Computed values

At the r2SCAN+rVV10 level, Ba2InSe4 in P2_1/c shows a modulus of rigidity of 16 GPa and a modulus of elasticity of 42 GPa.